First-principles data

amorphous In-Zn oxide (In:Zn = 1:1), O atom (bonded to 1 In and 2 Zn; 2.84 Å from the defect) at interstitial H (charge -1; as H on metal; nearest metals Zn at 1.6 Å, In at 2.0 Å, Zn at 2.4 Å, Zn at 2.7 Å and Zn at 3.1 Å) / HSE06 on r2SCAN geometries (remark: such values missed their lab check; a learned potential made the glass; usually not the lowest form at this charge; includes a lasting rearrangement of the glass) / quadrupole coupling C_Q of ¹⁷O 3.83 MHz
amorphous indium-gallium oxide (2:1 In:Ga), O atom (bonded to 3 In and 1 Ga; 3.29 Å from the defect) at interstitial H (charge -1; as a hydroxyl; nearest metals In at 2.6 Å, In at 2.6 Å, Ga at 2.8 Å, Ga at 2.9 Å and In at 2.9 Å) / r²SCAN (remark: such values missed their lab check; a learned potential made the glass; it may ionize in a larger cell; metals trap two of the electrons, and in HSE06 such forms are almost never as stable as charge +1; includes a lasting rearrangement of the glass; the sign means little, as η is near 1) / quadrupole coupling C_Q of ¹⁷O 3.06 MHz / field-gradient asymmetry η 0.91
amorphous In-Ga oxide (In:Ga = 1:5), O atom (bonded to 3 Ga; 2.87 Å from the defect) at an O vacancy (charge +2; the missing O was bonded to 3 Ga; nearest metals Ga at 2.0 Å, Ga at 2.0 Å, Ga at 2.3 Å, Ga at 2.8 Å and Ga at 3.0 Å) / LAK on r2SCAN geometries (remark: such values missed their lab check; a learned potential made the glass) / quadrupole coupling C_Q of ¹⁷O 4.95 MHz
amorphous gallium-zinc oxide (5:1 Ga:Zn), O atom (bonded to 3 Ga; 3.92 Å from the defect) at interstitial H (charge +1; as a hydroxyl; nearest metals Ga at 2.3 Å, Ga at 2.4 Å, Ga at 2.7 Å, Ga at 2.9 Å and Ga at 3.0 Å) / r²SCAN (remark: such values missed their lab check; a learned potential made the glass) / quadrupole coupling C_Q of ¹⁷O 4.57 MHz / field-gradient asymmetry η 0.53
amorphous indium-zinc oxide (1:2 In:Zn), O atom (bonded to 1 In and 3 Zn; 2.90 Å from the defect) at an O vacancy with one H 2.5 Å away (charge -1; as H on metal; the missing O was bonded to 1 In and 3 Zn; the metals nearest to the vacant site are In at 1.6 Å, Zn at 1.8 Å, Zn at 1.8 Å, Zn at 2.1 Å and In at 3.4 Å) / r²SCAN (remark: such values missed their lab check; a learned potential made the glass; it may ionize in a larger cell; metals trap two of the electrons, and in HSE06 such forms are almost never as stable as charge +1) / quadrupole coupling C_Q of ¹⁷O 2.93 MHz / field-gradient asymmetry η 0.57
amorphous In-Ga-Zn oxide (In:Ga:Zn = 1:2:1), O atom (neighbours Ga at 1.87 Å (which has 4 O), Ga at 1.92 Å (3 O), Zn at 2.02 Å (4 O), In at 2.31 Å (6 O); 3.04 Å from the defect) at interstitial H (charge -1; as H on metal; nearest metals Ga at 1.5 Å, Zn at 2.3 Å, Ga at 3.1 Å, Ga at 3.2 Å and Ga at 3.2 Å) / LAK on r2SCAN geometries (remark: such values missed their lab check; a learned potential made the glass; usually not the lowest form at this charge) / quadrupole coupling C_Q of ¹⁷O 2.23 MHz / field-gradient asymmetry η 0.08
amorphous gallium-zinc oxide (1:1 Ga:Zn), O atom (bonded to 2 Ga and 1 Zn; 3.24 Å from the defect) at interstitial H (charge -1; as H on metal; nearest metals Zn at 1.7 Å, Zn at 1.7 Å, Ga at 2.6 Å, Ga at 3.0 Å and Zn at 3.4 Å) / LAK on r2SCAN geometries (remark: such values missed their lab check; a learned potential made the glass; the structure isn't a minimum in HSE06; usually not the lowest form at this charge) / quadrupole coupling C_Q of ¹⁷O 4.12 MHz
amorphous indium-zinc oxide (5:1 In:Zn), O atom (bonded to 4 In; 3.28 Å from the defect) at interstitial H (charge -1; as H on metal; nearest metals In at 1.7 Å, In at 2.5 Å, In at 3.1 Å, In at 3.3 Å and In at 3.4 Å) / LAK on r2SCAN geometries (remark: such values missed their lab check; a learned potential made the glass; usually not the lowest form at this charge; includes a lasting rearrangement of the glass) / quadrupole coupling C_Q of ¹⁷O 1.60 MHz
amorphous indium-zinc oxide (2:1 In:Zn), O atom (bonded to 3 In and 1 Zn; 3.51 Å from the defect) (the lower in coupling of 2 such) at an O vacancy holding one H (charge -1; as H on metal; the missing O was bonded to 3 In; nearest metals In at 1.8 Å, In at 2.1 Å, In at 2.7 Å, In at 3.5 Å and In at 3.6 Å) / HSE06 on r2SCAN geometries (remark: such values missed their lab check; a learned potential made the glass; it may ionize in a larger cell; metals trap two of the electrons, and in HSE06 such forms are almost never as stable as charge +1) / quadrupole coupling C_Q of ¹⁷O 1.76 MHz
amorphous Ga-Zn oxide (Ga:Zn = 2:1), O atom (bonded to 2 Ga and 1 Zn; 2.49 Å from the defect) at interstitial H (charge -1; as a hydroxyl; nearest metals Ga at 2.3 Å, Zn at 2.5 Å, Ga at 2.7 Å, Zn at 2.8 Å and Ga at 2.9 Å) / HSE06 on r2SCAN geometries (remark: such values missed their lab check; a learned potential made the glass; metals trap two of the electrons) / quadrupole coupling C_Q of ¹⁷O 6.30 MHz
non-crystalline In–Ga–Zn oxide with [In]:[Ga]:[Zn] = 3:2:1, O atom (bonded to 3 In at 2.00 to 2.07 Å), defect-free, quenched sample 5 / HSE06 on r2SCAN geometries (remark: such values missed their lab check; a learned potential made the glass) / quadrupole coupling C_Q of ¹⁷O 6.22 MHz
amorphous In-Ga-Zn oxide (In:Ga:Zn = 5:1:6), O atom (bonded to 1 In and 3 Zn; 3.04 Å from the defect) at an O vacancy (charge +2; the missing O was bonded to 4 Zn; nearest metals Zn at 2.5 Å, Zn at 2.6 Å, Zn at 2.6 Å, Zn at 2.9 Å and Zn at 3.0 Å) / HSE06 on r2SCAN geometries (remark: such values missed their lab check; a learned potential made the glass) / quadrupole coupling C_Q of ¹⁷O -2.21 MHz
amorphous In-Ga-Zn oxide (In:Ga:Zn = 1:3:2), O atom (bonded to 2 Ga and 1 Zn; 4.00 Å from the defect) at interstitial H (charge -1; as H on metal; nearest metals Zn at 1.6 Å, Ga at 1.9 Å, Ga at 2.7 Å, Zn at 2.7 Å and Zn at 3.6 Å) / r²SCAN (remark: such values missed their lab check; a learned potential made the glass; usually not the lowest form at this charge) / quadrupole coupling C_Q of ¹⁷O 5.97 MHz / field-gradient asymmetry η 0.42
non-crystalline In–Ga–Zn oxide with [In]:[Ga]:[Zn] = 1:3:6, O atom (bonded to 1 In, 2 Ga and 1 Zn; 3.68 Å from the defect) at an O vacancy holding one H (charge +1; as H on metal; the missing O was bonded to 3 In and 1 Zn; nearest metals In at 2.2 Å, In at 2.5 Å, Zn at 2.5 Å, In at 2.5 Å and In at 3.0 Å) / r²SCAN (remark: such values missed their lab check; a learned potential made the glass; the sign means little, as η is near 1) / quadrupole coupling C_Q of ¹⁷O 1.81 MHz / field-gradient asymmetry η 0.98
non-crystalline In–Ga–Zn oxide with [In]:[Ga]:[Zn] = 2:1:1, O atom (bonded to 2 In and 1 Ga; 3.82 Å from the defect) at interstitial H (charge +1; as a hydroxyl; nearest metals Ga at 2.3 Å, In at 2.6 Å, In at 2.8 Å, Ga at 3.1 Å and In at 3.2 Å) / r²SCAN (remark: such values missed their lab check; a learned potential made the glass; includes a lasting rearrangement of the glass) / quadrupole coupling C_Q of ¹⁷O 5.09 MHz / field-gradient asymmetry η 0.35
amorphous In-Zn oxide (In:Zn = 1:5), O atom (bonded to 1 In and 3 Zn at 1.92 to 2.08 Å), defect-free, quenched sample 5 / HSE06 on r2SCAN geometries (remark: such values missed their lab check; a learned potential made the glass) / quadrupole coupling C_Q of ¹⁷O 1.62 MHz
amorphous indium-gallium oxide (3:1 In:Ga), O atom (bonded to 4 In at 2.09 to 2.64 Å), defect-free, quenched sample 7 / r²SCAN (remark: such values missed their lab check; a learned potential made the glass) / quadrupole coupling C_Q of ¹⁷O 3.23 MHz / field-gradient asymmetry η 0.28
non-crystalline In–Ga–Zn oxide with [In]:[Ga]:[Zn] = 3:1:2, O atom (neighbours Zn at 2.04 Å (which has 5 O), In at 2.10 Å (5 O), In at 2.18 Å (5 O), In at 2.28 Å (5 O); 2.36 Å from the defect) at an O vacancy (charge +2; the missing O was bonded to 4 In; nearest metals In at 2.3 Å, In at 2.4 Å, In at 2.5 Å, In at 2.6 Å and Ga at 3.5 Å) / r²SCAN (remark: such values missed their lab check; a learned potential made the glass) / quadrupole coupling C_Q of ¹⁷O 3.89 MHz / field-gradient asymmetry η 0.53
non-crystalline In–Ga–Zn oxide with [In]:[Ga]:[Zn] = 10:1:1, O atom (bonded to 1 In, 1 Ga and 1 Zn; 1.82 Å from the defect) at an O vacancy (charge +2; the missing O was bonded to 3 In and 1 Ga; nearest metals Ga at 2.0 Å, In at 2.3 Å, In at 2.4 Å, In at 2.9 Å and In at 3.5 Å) / LAK on r2SCAN geometries (remark: such values missed their lab check; a learned potential made the glass; includes a lasting rearrangement of the glass) / quadrupole coupling C_Q of ¹⁷O 3.87 MHz
non-crystalline In–Ga–Zn oxide with [In]:[Ga]:[Zn] = 1:1:4, O atom (bonded to 1 In, 1 Ga and 1 Zn; 3.38 Å from the defect) at interstitial H (charge -1; as a hydroxyl; nearest metals Ga at 2.4 Å, Ga at 2.6 Å, Ga at 2.6 Å, Zn at 2.7 Å and Zn at 2.8 Å) / HSE06 on r2SCAN geometries (remark: such values missed their lab check; a learned potential made the glass; it may ionize in a larger cell; metals trap two of the electrons, and in HSE06 such forms are almost never as stable as charge +1; includes a lasting rearrangement of the glass) / quadrupole coupling C_Q of ¹⁷O 5.63 MHz
amorphous In-Ga-Zn oxide (In:Ga:Zn = 2:1:2), O atom (bonded to 2 In, 1 Ga and 1 Zn; 2.76 Å from the defect) at interstitial H (charge -1; as a hydroxyl; nearest metals Zn at 2.6 Å, Zn at 2.7 Å, In at 2.7 Å, Ga at 3.0 Å and Zn at 3.2 Å) / r²SCAN (remark: such values missed their lab check; a learned potential made the glass; it may ionize in a larger cell; metals trap two of the electrons, and in HSE06 such forms are almost never as stable as charge +1; includes a lasting rearrangement of the glass) / quadrupole coupling C_Q of ¹⁷O 2.25 MHz / field-gradient asymmetry η 0.51
non-crystalline In–Ga–Zn oxide with [In]:[Ga]:[Zn] = 4:1:1, O atom (bonded to 3 In; 3.78 Å from the defect) at interstitial H (charge -1; as H on metal; nearest metals Ga at 1.6 Å, In at 2.8 Å, In at 3.1 Å, In at 3.3 Å and Ga at 3.3 Å) / HSE06 on r2SCAN geometries (remark: such values missed their lab check; a learned potential made the glass; usually not the lowest form at this charge) / quadrupole coupling C_Q of ¹⁷O -2.52 MHz
amorphous indium-zinc oxide (1:3 In:Zn), O atom (bonded to 1 In and 2 Zn; 2.99 Å from the defect) at an O vacancy with one H 3.0 Å away (charge -1; as H on metal; the missing O was bonded to 1 In and 3 Zn; the metals nearest to the vacant site are Zn at 1.4 Å, Zn at 1.5 Å, In at 2.1 Å, Zn at 2.5 Å and Zn at 3.2 Å) / LAK on r2SCAN geometries (remark: such values missed their lab check; a learned potential made the glass; it may ionize in a larger cell; metals trap two of the electrons, and in HSE06 such forms are almost never as stable as charge +1) / quadrupole coupling C_Q of ¹⁷O 3.15 MHz
amorphous indium-gallium oxide (1:2 In:Ga), O atom (bonded to 3 Ga; 3.33 Å from the defect) at an O vacancy (charge +2; the missing O was bonded to 1 In and 2 Ga; nearest metals Ga at 2.0 Å, Ga at 2.1 Å, In at 2.2 Å, Ga at 3.3 Å and Ga at 3.5 Å) / r²SCAN (remark: such values missed their lab check; a learned potential made the glass) / quadrupole coupling C_Q of ¹⁷O 6.02 MHz / field-gradient asymmetry η 0.29
non-crystalline In–Ga–Zn oxide with [In]:[Ga]:[Zn] = 5:1:3, O atom (bonded to 2 In and 2 Zn; 3.97 Å from the defect) at an O vacancy (charge +2; the missing O was bonded to 3 In and 1 Zn; nearest metals Zn at 2.1 Å, In at 2.5 Å, In at 2.6 Å, In at 2.8 Å and Zn at 3.1 Å) / HSE06 on r2SCAN geometries (remark: such values missed their lab check; a learned potential made the glass; includes a lasting rearrangement of the glass) / quadrupole coupling C_Q of ¹⁷O -1.50 MHz
amorphous indium-gallium oxide (1:1 In:Ga), O atom (bonded to 2 In and 1 Ga at 1.80 to 2.16 Å), defect-free, quenched sample 5 / r²SCAN (remark: such values missed their lab check; a learned potential made the glass) / quadrupole coupling C_Q of ¹⁷O 5.30 MHz / field-gradient asymmetry η 0.61
non-crystalline In–Ga–Zn oxide with [In]:[Ga]:[Zn] = 2:3:1, O atom (bonded to 3 Ga; 3.60 Å from the defect) at interstitial H (charge +1; as a hydroxyl; nearest metals Ga at 2.5 Å, Ga at 2.6 Å, Ga at 2.6 Å, Zn at 2.7 Å and In at 2.8 Å) / HSE06 on r2SCAN geometries (remark: such values missed their lab check; a learned potential made the glass) / quadrupole coupling C_Q of ¹⁷O 4.59 MHz
amorphous gallium-zinc oxide (1:5 Ga:Zn), O atom (bonded to 1 Ga and 3 Zn at 1.86 to 2.15 Å), defect-free, quenched sample 3 / HSE06 on r2SCAN geometries (remark: such values missed their lab check; a learned potential made the glass) / quadrupole coupling C_Q of ¹⁷O 3.25 MHz
amorphous gallium-zinc oxide (1:2 Ga:Zn), O atom (neighbours Ga at 1.93 Å (which has 3 O), Zn at 1.94 Å (4 O), Zn at 1.99 Å (4 O), Zn at 2.04 Å (3 O); 2.41 Å from the defect) at an O vacancy holding two H (charge 0; as two H on metals; the missing O was bonded to 1 Ga and 3 Zn; nearest metals Ga at 1.7 Å, Zn at 2.2 Å, Zn at 2.4 Å, Zn at 2.5 Å and Zn at 3.3 Å) / HSE06 on r2SCAN geometries (remark: such values missed their lab check; a learned potential made the glass; includes a lasting rearrangement of the glass) / quadrupole coupling C_Q of ¹⁷O -2.53 MHz / field-gradient asymmetry η 0.35
a-InGaZnO4 model prepared by cooling at 3 K/ps, O atom (bonded to 3 Ga; 2.69 Å from the defect) at an O vacancy with one H 3.4 Å away (charge -1; as H on metal; the missing O was bonded to 2 Ga and 2 Zn; the metals nearest to the vacant site are Zn at 1.3 Å, Zn at 1.6 Å, Ga at 2.3 Å, In at 2.8 Å and Ga at 3.2 Å) / LAK on r2SCAN geometries (remark: such values missed their lab check; a learned potential made the glass; it may ionize in a larger cell; metals trap two of the electrons, and in HSE06 such forms are almost never as stable as charge +1) / quadrupole coupling C_Q of ¹⁷O 5.48 MHz
non-crystalline In–Ga–Zn oxide with [In]:[Ga]:[Zn] = 2:1:3, O atom (bonded to 2 In and 2 Zn at 1.95 to 2.16 Å), defect-free, quenched sample 4 / HSE06 on r2SCAN geometries (remark: such values missed their lab check; a learned potential made the glass) / quadrupole coupling C_Q of ¹⁷O -2.10 MHz